Simulation summary

Within HSE06 hybrid DFT, K5RbAu2Br4 (C2) is found to have an average volume per atom of 39.0 Å^3/atom.

Pd3B (P6322) was studied in r2SCAN meta-GGA, where its formation enthalpy equals -0.26 eV per atom.

A (001)-oriented film of SrNi4P2 (with a thickness of about 9 Å, orientation given in the ordered crystal's own axes) was studied in DFT (PBEsol), where its WF equals 3.66 eV.

Within DFT (PBEsol), N substituting for O in Li2CuO2 (C2/m) (1 in 12) (remark: doubtful: the moment doesn't fit the electron count, so bands are partly filled on this k-mesh) is found to have an average DOS within approximately ±0.4 eV of the Fermi level of 0.222 states/eV per atom, a near-EF spin polarization of -19.15 %, a total magnetization of the cell of 3.101 μB and a maximum spin magnetic moment on a single atom of 0.557 μB.

Chlorine-site oxygen (4-fold site) in orthorhombic potassium cadmium trichloride (KCdCl3) (No. 74) (1-in-18 replacement) was studied in r2SCAN+D3(BJ)-ATM (remark: doubtful: it includes the strain energy of another functional's geometry), where its substitutional energy equals 2.16 eV.

Within DFT (PBEsol), rhombohedral SrNiAl2(11-20) (No. 166) (10.4 Å thick) is found to have a surface energy γ of 1.20 J m⁻².

A neutral Al vacancy in Mg3ZnAl3Ge2 (P31m) (27-atom cell, from the pure elements) was studied in DFT (PBEsol), where its formation enthalpy equals 0.53 eV.

Within DD-r2SCANH, orthorhombic copper(I) dicyanamide (CuC2N3) (No. 63) is found to have a computed widest gap in the density of states around EF of 4.228 eV and a computed HOMO-LUMO energy gap ΔEHL of 4.228 eV.